Calculated properties

TiAl/AlSb(110) stack
functional: r2SCAN with HSE06 band edges
remark: this method failed a lab check: a barrier's change between two contacts on one III–V crystal; this method failed a lab check: a barrier's change between two nitrides or other such compounds on Si or Ge
electron Schottky barrier: 0.92 eV
hole Schottky barrier: 0.65 eV

CuZn(110)/single-layer MoS$_2$ contact
functional: r2SCAN+rVV10 with HSE06 band edges
remark: this method failed a lab check: a barrier's change between two contacts, against spectra
electron Schottky barrier: 0.466 eV
hole Schottky barrier: 1.612 eV

BaAg$_5$(0001) [P6/mmm]/AlGaAs$_2$(100) [P-4m2] [zincblende (110)] interface
functional: r2SCAN+rVV10 with HSE06 band edges
remark: this method failed a lab check: a barrier's change between two metals on one substrate
electron Schottky barrier: 1.10 eV
hole Schottky barrier: 0.65 eV

SrAg$_5$(10-10) [P6/mmm]/TiO$_2$(101) [I4$_1$/amd] interface
functional: r2SCAN+rVV10 with HSE06 band edges
remark: this method failed a lab check: a barrier's change between two metals on one substrate
electron Schottky barrier: 0.03 eV
hole Schottky barrier: 3.57 eV

PtGe$_2$/InAlP$_2$(001) stack
functional: r2SCAN with HSE06 band edges
remark: this method failed a lab check: a barrier's change between two contacts on one III–V crystal; this method failed a lab check: a barrier's change between two nitrides or other such compounds on Si or Ge
electron Schottky barrier: 1.34 eV
hole Schottky barrier: 0.89 eV

Hf$_2$Ge(211) [I4/mcm]/SnO$_2$(100) [P4$_2$/mnm] interface
functional: r2SCAN+rVV10 with HSE06 band edges
remark: this method failed a lab check: a barrier's change between two metals on one substrate
electron Schottky barrier: -0.53 eV
hole Schottky barrier: 3.38 eV

GdSi/Ga$_2$AsP(001) stack
functional: r2SCAN with HSE06 band edges
remark: this method failed a lab check: a barrier's change between two contacts on one III–V crystal; this method failed a lab check: a barrier's change between two nitrides or other such compounds on Si or Ge; 4f levels left out
electron Schottky barrier: 0.84 eV
hole Schottky barrier: 0.97 eV

P-31m Ta2N(10-10) on Pnma LaGaO3(110)
functional: r2SCAN+rVV10 with HSE06 band edges
remark: this method failed a lab check: a barrier's change between two metals on one substrate
electron Schottky barrier: 1.29 eV
hole Schottky barrier: 4.22 eV

YSi$_2$(10-11) [P6/mmm]/SnNb$_2$O$_6$(100) [C2/c] interface
functional: r2SCAN+rVV10 with HSE06 band edges
remark: this method failed a lab check: a barrier's change between two metals on one substrate
electron Schottky barrier: 0.92 eV
hole Schottky barrier: 1.56 eV

Cr(110) on a corundum-structured Al$_2$O$_3$(11−20) substrate
functional: r2SCAN+rVV10 with HSE06 band edges
electron Schottky barrier: 3.36 eV

a-Be$_2$Ga$_2$O$_5$ in contact with InP
functional: r2SCAN with hybrid band edges
remark: a learned potential made the glass; this method failed its lab check
CBO (Be$_2$Ga$_2$O$_5$ relative to InP): 1.495 eV
VBO (InP relative to Be$_2$Ga$_2$O$_5$): 3.135 eV

N in place of Si at the interface of NiSi(100) on Si(111), 1.3×10¹⁴ per cm²
functional: HSE06
remark: another sort of site lies lower; an idealized interface; the same calculation in r2SCAN failed its lab check
Schottky barrier height for electrons, φ$_{Bn}$: 0.42 eV
hole Schottky barrier height: 0.73 eV